Simulation summary

| formula | case | theory | remark | result |
|---|---|---|---|---|
| tricarbonyl(1,3-cyclohexadiene)ruthenium adsorbed on dried amorphous SiO2, with strained, exposed Si and 1.4 free OH per nm² | coverage 0.69 per nm², intact | ωB97M-V//r²SCAN+rVV10 | the same calculation in r2SCAN+rVV10 missed its lab check; one small patch, and a learned potential made the glass; the surface is metastable, as it has a lower form | ΔE_ads (negative means binding) -0.79 eV |
| atomic H adsorbed on hydroxylated α-Al2O3(0001), with 5.1 terminal OH and 5.1 bridging OH per nm² | coverage 0.73 per nm² | ωB97M-V//r²SCAN+rVV10 | not checked against measurements | ΔE_ads (negative means binding) 0.05 eV; energy of adsorption from half an isolated H₂ molecule 2.41 eV |
| adsorbed HfF₄ on β-Si₃N₄(0001) terminated with 6.0 F plus 6.0 NH per nm² | coverage 0.67 per nm², intact | HSE06-D3//r²SCAN+rVV10 | not checked against measurements | ΔE_ads (negative means binding) -0.75 eV |
| CF₂ on m-HfO₂(1̄11) bearing 2.3 singly coordinated OH, 2.3 bridging OH and 2.3 molecular H₂O per nm² | coverage 0.76 per nm², intact | HSE06-D3//r²SCAN+rVV10 | not checked against measurements; at best metastable, as a reacted form is lower in r2SCAN+rVV10; a bond of the surface opens | ΔE_ads (negative means binding) -1.46 eV |